DFT results

single NbOBr2 sheet adopting the NbOI2 crystal structure, under -4% biaxial strain, relaxed from a polar initial structure / PBEsol with spin-orbit coupling (remark: not checked against measurements; it has no polar well) / valence band maximum relative to the vacuum above (at S) -5.622 eV / conduction band minimum relative to the vacuum above (at Γ) -4.939 eV
3-layer stack of InSe in AbbA BccB AbbA stacking, sites labeled bottom to top, uppercase for anions and lowercase for cations / rev-vdW-DF2 with spin-orbit coupling (remark: not checked against measurements) / valence band maximum relative to the vacuum above (at 0.15 of the way from Γ to K) -5.672 eV / share of the valence band maximum on layer 1 from the bottom 27 % / share of the valence band maximum on layer 2 from the bottom 46 % / share of the valence band maximum on layer 3 from the bottom 27 % / conduction band minimum relative to the vacuum above (at Γ) -4.975 eV / share of the conduction band minimum on layer 1 from the bottom 32 %